Calculated properties

[r²SCAN] WNbB (Cmcm, #63), (130) slab: work function = 4.1 eV
[PBEsol] Al₄Ba (I4/mmm, #139), (112) slab: work function = 3.6 eV
[r²SCAN] Rh3Ge7 (Im-3m), (111) surface: work function = 4.5 eV
[r²SCAN] Sr7Nb6O21 (R-3), (0001) surface: work function = 2.3 eV
[r²SCAN] Ga₂Pd₅Y (I4/mmm, #139), (116) slab: work function = 4.5 eV
[r²SCAN] Mg2RhCu3 (R-3m), (10-11) surface: work function = 3.6 eV
[r²SCAN] Al₃Mn₄Ti₂ (I4/mmm, #139), (001) slab: work function = 3.7 eV
[r2SCAN+rVV10] SnLa₂CaN (P4/mmm, #123), (101) slab: work function = 2.5 eV